At the DFT (PBEsol) level, Hf2In2N (R-3m, #166) (at 4 GPa) shows a density of states N(E) averaged over approximately EF ± 0.2 eV of 0.369 states/eV per atom. According to MACE-MPA-0 (machine-learned potential), cubic perovskite BaSiO3 (Pm-3m) has a volume per atom of 11 A^3/atom. At the DFT (PBEsol) level, CrIn2SbO8 (Cmmm, #65) shows a wavenumber of the lowest-lying optical phonon at the Brillouin zone centre (negative if imaginary) of 73.62 1/cm. According to HSE06 hybrid DFT, MgCd2ZnTe4 (R3m, #160) has a volume per atom of 33 A^3/atom. At the DFT (PBEsol) level, δ-AuSn (+1% uniaxial strain along [1-100]) (remark: doubtful: the k-mesh, or the interpolation on it, may be too coarse; without LO-TO splitting) shows a highest Γ-point phonon frequency of 164 1/cm. According to DFT (PBEsol), MgZn2S3 (Cmc2_1, #36) has a volume per atom of 20 A^3/atom. At the HSE06 hybrid DFT level, ZnCdGe2P3As (P1, #1) (remark: doubtful) shows an electron band mass of 0.11 m_0. According to DFT (PBEsol), MgHg2Se2Te (Imm2, #44) has a heat of formation of -0.5 eV/atom.